Simulation summary

compound & symmetry & functional & remark & result \\
\hline
Co$_3$Ni$_2$Si$_{10}$ & C2/m & r2SCAN & - & shortest Co–neighbor distance in the first coordination shell 2.272 Å; largest Co–ligand distance in the first coordination shell 2.319 Å \\
ScMnCo & Imma & SevenNet-0 (machine-learned potential) & not the ground state & V/N 14 Å³/atom \\